DFT results

At the RPBE level, a single Cu adatom on Cu(111) with Pd in a quarter of its top layer (remark: not checked against measurements; the added element's arrangement is assumed) shows a hopping diffusion barrier in the easiest direction of 0.110 eV. According to r²SCAN+rVV10, a single Mo adatom on Pb-substituted Ru(0001) (Pb in 1/4 of the top layer) (remark: not checked against measurements; the adatom is metastable, as it's lower once it enters or rearranges the surface; the program warned about an electronic state; the slab's magnetism may be an artefact; the added element's arrangement is assumed) has a hopping diffusion barrier in the easiest direction of 1.606 eV and a barrier for exchange with a surface atom of 1.535 eV.